Simulation summary

At the DFT-r2SCAN level, O-doped wurtzite Al0.75Sc0.25N with O on 6.25% of anion sites and charge-compensating vacancies on 2.08% of cation sites ((0001) film at -1% biaxial strain, one quasi-random Al35Sc12N45O3 cell) (remark: the same calculation in HSE06 missed its lab check) shows a calculated E_gap (counting any defect levels) of 3.8 eV.
At the LAK on r2SCAN geometries level, R3m-phase InGaZnO4 doped on the Ga site at B/(B + Ga) = 25 at.% (3.1×10²¹ B atoms/cm³) (crystal with Ga and Zn in separate layers, periodic array of neutral dopants, at the undoped r2SCAN lattice, site symmetry 3m, no spin-orbit coupling) (remark: not checked against measurements) shows a conduction-band shift ΔEc relative to the undoped crystal, aligned at the host cores of -0.114 eV, a retained spectral weight at the conduction band minimum (CBM) of 81 % and a B share of the CB edge of 2.6 %.
According to HSE06 on r2SCAN geometries, an O atom (bonded to 3 In and 1 Zn; 3.17 Å from the defect) at interstitial H (charge +1; as a hydroxyl; nearest metals Ga at 2.5 Å, Ga at 2.6 Å, Ga at 2.7 Å, In at 2.8 Å and Zn at 2.8 Å) in amorphous InGaZnO4 generated with a cooling rate of 270 K/ps (remark: such values missed their lab check; a learned potential made the glass) has a NQCC C_Q for ¹⁷O of -3.81 MHz.
According to r2SCAN-D4//ωB97X-D3(BJ), the fragmentation of an isolated Mo(C4H6)(CO) molecule into Mo(C4H6)⁻ and CO upon electron attachment (ligand: butadiene) (remark: not checked against measurements; a ground state's spin is unsure) has a minimum energy thermochemically required for the reaction at 0 K of 1.63 eV.
At the r2SCAN+rVV10//rev-vdW-DF2 level, Hf4Al3 (P6/mmm) shows an enthalpy of formation of -0.5 eV/atom.
According to harmonic transition-state theory on optB88-vdW//rev-vdW-DF2, H–N bond scission in adsorbed NH to give adatoms on Rh(111) precovered with NH at 7.9 nm⁻² (1.01 nm² cell) (remark: the same calculation in rev-vdW-DF2 missed its lab check on clean surfaces' barriers; the layer rearranges into a higher form than its reference, and a lower one may exist) has a log10 of the rate constant of the forward reaction in s⁻¹ at 200 °C of 2.1, a log10 of the rate constant of the forward reaction in s⁻¹ at 300 °C of 4.1, a log10 of the rate constant of the forward reaction in s⁻¹ at 400 °C of 5.5 and a log₁₀(k_−1/s⁻¹), reverse step, per site with θ = 1 for each reacting adsorbate, T = 300 °C of 6.0.
According to transition-state theory on rev-vdW-DF2//r2SCAN+rVV10, tetrakis(tert-butoxo)hafnium adsorbed on a full inhibitor layer of butylphosphonic acid (bound by BuPO3H2 → PC4H10O3* + ½ H2; 5.4 per nm²), less one molecule per cell, on bare (110) face of tungsten (1.48 nm² cell, gas at 10 Pa) (remark: not checked against measurements; the reference layer relaxed to a lower form; with estimated vibrations) has a lg θeq for molecular adsorption at 250 °C, with no reactions considered of -11.3.
At the DFT-r2SCAN level, S substituting for Al at the coincidence interface of RhAl(110) with O-terminated α-quartz SiO2(0001) (one solute atom per 1.25 nm², matched at 10:6 surface cells, rotated by 0°, SiO2 strained by 0.9% and -1.1%) (remark: not checked against measurements; an idealized interface, with no sites tried inside the SiO2; the partner has distorted; a lower structure may exist; the solute relaxes over 1 Å off that site) shows an E_seg,min (from a substitutional site in bulk RhAl, negative if bound) of -2.30 eV.